Calculated properties

SrS3 in P-421m, (100) surface, ending in S over SrS, from the bulk band edges | DFT-r2SCAN | IP: 5.82 eV
ZnIn2Te4 in I-4, (001) surface, ending in half a plane of In over 2 Te, from the bulk band edges | DFT-HSE06 | IP: 5.24 eV
barium orthoborate in R3̄c, (0001) face, BO₃ termination above 3 Ba, from the bulk band edges | DFT-HSE06 | IP: 5.17 eV
tristrontium tungstate in P2₁/c, (101̄) face, O termination above O, O and Sr, from the bulk band edges | DFT-HSE06 | IP: 6.68 eV
Ba3Tb2O5Cl2 in I4/mmm, (001) surface, ending in Cl over Ba, from the bulk band edges | DFT-r2SCAN (remark: 4f levels left out) | IP: 5.72 eV
Cu2InAlTe4 in I-4, (110) surface, ending in CuInTe2 over Te, from the bulk band edges | r2SCAN+rVV10 | IP: 4.87 eV
magnesium germanium diarsenide in I4̄2d, (101) face, a half-occupied layer of As termination above Mg, from the bulk band edges | DFT-HSE06 | IP: 4.80 eV
ordered Ge₀.₂₅Si₀.₇₅ in P4̄m2, (100) face, a half-occupied layer of Si termination above GeSi, from the bulk band edges | DFT-HSE06 | IP: 5.47 eV
CaBe₂As₂ in P3̄m1, (101̄1) face, Be termination above As, from the bulk band edges | DFT-r2SCAN | IP: 3.73 eV
LiB13C2 in Imma, (110) surface, ending in B over C, from the bulk band edges | DFT-r2SCAN | IP: 5.76 eV
kesterite Ag₂ZnSnTe₄, (001) face, a half-occupied layer of AgZn termination above 2 Te, from the bulk band edges | r2SCAN+rVV10 | IP: 5.01 eV
Cu4CdZnSn2S8 in P-42m, (110) surface, ending in half a plane of Cu4S4 over CdZnSn2S4, from the bulk band edges | DFT-r2SCAN | IP: 5.40 eV
scandium sesquitelluride in P2₁/m, (001) face, Te termination above Sc, from the bulk band edges | DFT-HSE06 | IP: 6.51 eV
KNa₂CuO₂ in I4mm, (110) face, a half-occupied layer of Na termination above KCuO₂, from the bulk band edges | DFT-HSE06 | IP: 2.64 eV
ScIn(BO3)2 in R-3, (01-12) surface, ending in half a plane of B2O2 over 2 O, from the bulk band edges | DFT-r2SCAN | IP: 8.19 eV
Ba2SrSnSe4 in P2/m, (10-1) surface, ending in Se over BaSr, from the bulk band edges | DFT-HSE06 | IP: 3.99 eV
In2O(PO4) in P-1, (001) surface, ending in O over In and In, from the bulk band edges | DFT-r2SCAN | IP: 5.85 eV
ordered Mg₀.₅Cd₀.₅Te in P4̄m2, (112) face, MgCdTe₂ termination above MgCdTe₂, from the bulk band edges | r2SCAN+rVV10 | IP: 5.82 eV
CaMgOS in Pca2₁, (010) face, CaS termination above MgO, from the bulk band edges | DFT-r2SCAN | IP: 5.37 eV
barium manganese arsenide in I4/mmm, (001) face, a half-occupied layer of Ba termination above As, from the bulk band edges | DFT-r2SCAN (remark: The ionisation energy lies outside the usual range, so it may be wrong) | IP: 1.36 eV
AuSeO₃ in P1̄, (100) face, O termination above Se and O, from the bulk band edges | DFT-HSE06 | IP: 6.29 eV
In7GaP8 in F-43m, (100) surface, ending in half a plane of In over 4 P, from the bulk band edges | r2SCAN+rVV10 | IP: 4.89 eV
Ba₃Y₂O₆ in I4/mmm, (103) face, Ba termination above 2 O, from the bulk band edges | DFT-HSE06 | IP: 3.77 eV
Sr₂Cu₂CoO₂S₂ in I4/mmm, (101) face, S termination above Cu, from the bulk band edges | DFT-r2SCAN | IP: 3.92 eV
CoCl₂·H₂O in Pna2₁, (110) face, Cl termination above H, from the bulk band edges | r2SCAN+U+rVV10 | IP: 7.71 eV
Cs3HgCl5 in Pnma, (001) surface, ending in Cl over Cl and 2 Cs, from the bulk band edges | r2SCAN+rVV10 | IP: 7.12 eV
CCPSe in C2, (001) face, 3 Se termination above P, from the bulk band edges | r2SCAN+rVV10 | IP: 5.11 eV
rhombohedral GST-124, (101̄10) face, Te termination above Sb, from the bulk band edges | DFT-HSE06 | IP: 4.51 eV
BaAuScTe₃ in P2₁/m, (001) face, Te termination above Te and Sc, from the bulk band edges | DFT-HSE06 | IP: 4.95 eV
tungsten sulfide selenide in P3̄m1, (0001) face, Se termination above W, from the bulk band edges | r2SCAN+rVV10 | IP: 4.69 eV
B2 caesium iodide, (211) face, CsI termination above CsI, from the bulk band edges | DFT-HSE06 | IP: 5.80 eV [observed: CsI (Pm-3m): ionisation energy = 6.4 eV (photoemission threshold)]
Y₂AlCrO₆ in P2₁/c, (101̄) face, 2 O termination above O, from the bulk band edges | r2SCAN+U | IP: 5.48 eV